Calculated properties

LiHfZrN₃ in C2/m, No. 12
functional: TASK
computed band gap: 2.66 eV